Simulation summary

Calculations on Al4As3GaP2 (space group R3m, No. 160) (applied [11-20]–[0001] shear of +1.8%) with HSE06 yield an avg. NN distance rNN of 2.402 Å, a shortest P–neighbor distance in the first coordination shell of 2.369 Å and a distance from phosphorus to the furthest atom in its first coordination sphere of 2.406 Å.
Calculations on Ni5Ru4 (space group I4/m, No. 87) (keeping the Fe4Ni5 lattice) with PBEsol yield an avg. NN distance rNN of 2.374 Å and a ⟨d⟩ from the Ru site to its 13 NNs of 2.558 Å.
Calculations on Cl10H6Pb4Si4 (space group P-1, No. 2) (uniaxial [100] strain of -3.6%, laterally clamped) with r²SCAN+D3(BJ) yield an avg. NN distance rNN of 1.934 Å, a shortest Pb–neighbor distance in the first coordination shell of 1.764 Å and a distance from lead to the furthest atom in its first coordination sphere of 1.776 Å.
Calculations on Al4CaMg4N8Sr (space group P1, No. 1) ((001) plane strained biaxially by +2.25%, remaining dimensions unchanged) with HSE06 yield an avg. NN distance rNN of 2.024 Å, a shortest Sr–neighbor distance in the first coordination shell of 2.676 Å and a distance from strontium to the furthest atom in its first coordination sphere of 2.935 Å.
Calculations on Sb2Se2Te (space group R3m, No. 160) (applied [11-20]–[0001] shear of +3.6%) with HSE06+D3 yield an avg. NN distance rNN of 2.881 Å, a shortest Sb–neighbor distance in the first coordination shell of 2.791 Å and a distance from antimony to the furthest atom in its first coordination sphere of 2.999 Å.
Calculations on Mn5Pt (space group Cmmm, No. 65) (applied [001]–[100] shear of +3.38%) with PBEsol yield an avg. NN distance rNN of 2.472 Å, a shortest Pt–neighbor distance in the first coordination shell of 2.509 Å and a distance from platinum to the furthest atom in its first coordination sphere of 2.595 Å.
Calculations on C54-titanium disilicide (applied [100]–[001] shear of +2.25%) with r2SCAN yield an avg. NN distance rNN of 2.525 Å, a shortest Ti–neighbor distance in the first coordination shell of 2.535 Å and a distance from titanium to the furthest atom in its first coordination sphere of 2.782 Å.
Calculations on alpha-nickel molybdate ((001) plane strained biaxially by +2.4%, remaining dimensions unchanged) with HSE06 yield an avg. NN distance rNN of 1.830 Å, a shortest Ni–neighbor distance in the first coordination shell of 2.054 Å and a distance from nickel to the furthest atom in its first coordination sphere of 2.137 Å.
With r²SCAN+D3(BJ), we obtain for In2GaSe2S (space group P3m1) (+2.4% shear strain between [1-100] and [0001]) an avg. NN distance rNN of 2.542 Å, a shortest Ga–neighbor distance in the first coordination shell of 2.495 Å and a distance from gallium to the furthest atom in its first coordination sphere of 2.618 Å.
With r2SCAN, we obtain for CdSe2Sn3Te2 (space group R3m, No. 160) (keeping the CdPb3Se2Te2 lattice) an avg. NN distance rNN of 2.955 Å and a ⟨d⟩ from the Sn site to its 6 NNs of 3.159 Å.
Calculations on AlNaO4Si (space group I-4, No. 82) (keeping the AgAlSiO4 lattice) with PBEsol yield an avg. NN distance rNN of 1.758 Å and a ⟨d⟩ from the Na site to its 4 NNs of 2.379 Å.
Calculations on CaCu4In (space group F-43m) (+3% biaxial strain in the (110) plane, other dimensions held) with r2SCAN (remark: doubtful: the cell may not be fully relaxed) yield an avg. NN distance rNN of 2.699 Å, a shortest In–neighbor distance in the first coordination shell of 2.983 Å and a distance from indium to the furthest atom in its first coordination sphere of 3.189 Å.